Computed values

trigonal Te, +1% biaxial strain in the (0001) plane; PET-MAD-S 1.6 (machine-learned potential); lowest optical phonon at the zone centre (negative if imaginary): 83.92 cm⁻¹
C5Si4Ta (space group R3m); SevenNet-0 (machine-learned potential); lowest optical phonon at the zone centre (negative if imaginary): 79.70 cm⁻¹
Co3Si4Ta2 (space group P-3m1); MACE-MPA-0 (machine-learned potential); lowest optical phonon at the zone centre (negative if imaginary): 77.56 cm⁻¹
CrTiSiN (space group R3m); MACE-MPA-0 (machine-learned potential); lowest optical phonon at the zone centre (negative if imaginary): 131.1 cm⁻¹
Al3O6Sc (space group R3), +3.6% uniaxial strain along [0001], other dimensions held; rigid-ion Morse (force field); lowest optical phonon at the zone centre (negative if imaginary): 198.2 cm⁻¹
cubic Laves phase Au2Pb, -1.6% biaxial strain in the (001) plane; GGA-PBEsol; lowest optical phonon at the zone centre (negative if imaginary): -30.45 cm⁻¹
KLiN2Sn (space group P-4m2); PET-OMat-S (machine-learned potential); lowest optical phonon at the zone centre (negative if imaginary): 87.06 cm⁻¹
KInSn (space group F-43m); GGA-PBEsol; lowest optical phonon at the zone centre (negative if imaginary): 114.1 cm⁻¹
AuKS (space group Cmcm), -0.8% uniaxial strain along [001]; GGA-PBEsol; lowest optical phonon at the zone centre (negative if imaginary): 41.71 cm⁻¹; mean electronic relative permittivity: 4.857; long-wavelength refractive index (mean over directions): 2.204
AlLuO6ScY (space group R3); MACE-MPA-0 (machine-learned potential); lowest optical phonon at the zone centre (negative if imaginary): 148.1 cm⁻¹
AlLa2O6Y (space group P3m1); SevenNet-l3i5 (machine-learned potential); lowest optical phonon at the zone centre (negative if imaginary): -123.2 cm⁻¹
S3Zr (space group P21/m), +2% biaxial strain in the (001) plane, other dimensions held; MACE-MPA-0+D3(BJ) (machine-learned potential); lowest optical phonon at the zone centre (negative if imaginary): 56.16 cm⁻¹